{"formula": "Mn2Al", "sg": "I4/mmm", "case": "(110) surface, 9.7 Å film", "xc": "rMS-RPBEl", "remark": "doubtful: it includes the strain energy of another functional's geometry", "γ_surf [J m-2]": 2.42}